Calculated properties

Calculations on Hf5S6Se4 [P-3m1] (P-3m1 order with 20% unlike pairs) with PBE+D3(BJ) yield a volume per atom of 22.6 Å³/atom. With DFT-LDA, we obtain for trigonal Ge2BiGaTe5 [P3m1, #156] a volume per atom of 26.9 Å³/atom.